Computed values

Q: What does r2SCAN+rVV10 give for a single Pd adatom at an A step (with a square microfacet) of Zn(0001) (remark: the adatom is metastable, as it's lower once it enters or rearranges the surface)?
A: The first-neighbor distance to Zn at the foot of the step is 2.49 angstrom, the Bader net atomic charge at the bottom of the step is -0.48 e and the absolute Hirshfeld spin magnetic moment at the base of the step is 0.00 μB.